interface model 3 of SiO2 on Si(001), Si dangling bond (backed by three Si, a model of the Pb1 centre) near the interface, 1.0 Å into the Si from interface 1, total charge -1, reaction: Si-H → H in one of that atom's back bonds; DFT (r2SCAN) (remark: one path at one site in one model; a carrier stays in the bands, so the reacting atoms have another charge; the same calculation in HSE06 missed its lab check); ΔE‡ (forward) 1.92 eV; reverse barrier 0.04 eV; ΔE_rxn 1.87 eV